First-principles data

r²SCAN predicts that Cu2SnBi (space group P3m1, No. 156) has a ΔE_f of 0.09 eV/atom. MS1 predicts that Ca2CrO4 (space group I4/mmm, No. 139) (spins ferromagnetic) has a ΔE_f of -2.68 eV/atom. r²SCAN predicts that Ba6TiO8 (space group Fm-3m, No. 225) has a ΔE_f of -2.93 eV/atom. WC gives ZnHgAs2P2 (space group C2) (C2 order with 50% unlike pairs) (remark: doubtful: it includes the strain energy of another functional's geometry) a ΔE_f of -0.06 eV/atom. PBEsol predicts that tetragonal yttrium pyrogermanate has a ΔE_f of -2.68 eV/atom. r²SCAN gives LaCrS3 (space group R-3, No. 148) a ΔE_f of -1.72 eV/atom. AM05 gives Au3Ge (space group Pmmn) a ΔE_f of 0.03 eV/atom. RPA@PBEsol predicts that TiIrCoPt (space group F-43m, No. 216) (remark: doubtful: it includes the strain energy of another functional's geometry) has a ΔE_f of -0.25 eV/atom. r²SCAN+D3(BJ) predicts that ordered PtS0.4Se0.8Te0.8 (space group P3m1, No. 156) has a ΔE_f of -0.40 eV/atom. MS1 gives Pb3SrTa2O9 (space group P-3m1, No. 164) a ΔE_f of -2.18 eV/atom. PBEsol gives SbAl3N2P2 (space group P3m1, No. 156) a ΔE_f of -0.46 eV/atom. SCAN predicts that SrRh2O6 (space group P-31m) (remark: doubtful: it includes the strain energy of another functional's geometry) has a ΔE_f of -1.42 eV/atom. r²SCAN predicts that CuBiO2 (space group Pma2, No. 28) has a ΔE_f of -0.77 eV/atom. PET-MAD-S 1.6+D3(BJ) (machine-learned potential) gives Zr2TiS4Se2 (space group P3m1, No. 156) a ΔE_f of -1.65 eV/atom. rev-vdW-DF2 gives MgLi4P2 (space group Cmmm) a ΔE_f of -0.36 eV/atom. LDA predicts that ordered Sr0.5Ca0.5AuAl (space group P-3m1, No. 164) (remark: doubtful: it includes the strain energy of another functional's geometry) has a ΔE_f of -0.64 eV/atom. r²SCAN+rVV10 gives NiOF3 (space group C2/m) a ΔE_f of -1.45 eV/atom. MACE-MPA-0 (machine-learned potential) gives RhCo2Pt2 (space group C2/m, No. 12) a ΔE_f of -0.04 eV/atom. PBEsol gives Mn2PtIn (space group F-43m, No. 216) a ΔE_f of -0.10 eV/atom. PET-OMat-S (machine-learned potential) predicts that Ba2InSbP (space group P21/m) has a ΔE_f of -0.81 eV/atom. PET-OMat-S+D3(BJ) (machine-learned potential) gives In4Te2SeS (space group R3m) a ΔE_f of -0.38 eV/atom. r²SCAN gives CsRbNiC2 (space group P-6m2) a ΔE_f of 0.03 eV/atom. WC gives InGa2 (space group I4/mmm, No. 139) a ΔE_f of 0.02 eV/atom. PBEsol gives LaPtAlO6 (space group P312) a ΔE_f of -1.99 eV/atom.